PBE+U gives CoNiSnO4 (Imma) a formation energy from the elements of -1.6 eV/atom.
DFT-PBEsol gives MgLu (Pm-3m) (at the lattice parameters of MgLa) a calculated band gap of 0.0 eV.
HSE06@PBE predicts that ordered GaSe0.25S0.75 (P3m1) ([1-100] axis strained uniaxially by +2.4%) has a calculated band gap of 1.9 eV.
DFT-PBE gives a sheet of In2Sb2S3Te2Se (on the lattice of Bi2Sb2S3Te2Se) (remark: doubtful) an EA of 4.2 eV.
DFT-PBEsol gives Ag4PdAuSn2 (Pm) a calculated band gap of 0.0 eV.
PBEsol+U gives rhombohedral BaTiO3 (R3m) (remark: doubtful) a total energy with respect to the Pm-3m structure of 0.02 meV atom⁻¹.
DFT-PBE predicts that a two-dimensional structure of ordered W0.5Mo0.5S2 has an ionization potential (IP) of 5.8 eV.
rVV10 predicts that Bi8Te9 (R-3m) (+2% biaxial strain parallel to (0001), zero out-of-plane strain) has a strain energy per atom of 7.613 meV atom⁻¹ and a direction-averaged in-plane stress σ_ip (positive for tension) of 1.612 GPa.